Ca single atom + V_S(top) in free-standing 1T-HfS$_2$ monolayer, adsorbed from above by r2SCAN+rVV10 (remark: this method missed its lab check) => vertical displacement from the sheet midplane, upward positive 2.68 angstrom
one Cs atom on a free-standing trigonal-prismatic (1H) WSe$_2$ monolayer missing two adjacent Se atoms from its upper face, adsorbed from above by r2SCAN+rVV10 (remark: this method missed its lab check) => vertical displacement from the sheet midplane, upward positive 3.83 angstrom